At the DFT (LDA) level, Pd3In (Pm-3m) (remark: doubtful: it includes the strain energy of another functional's geometry) shows an energy relative to the I4/mmm (form 1) structure of 26.47 meV/atom.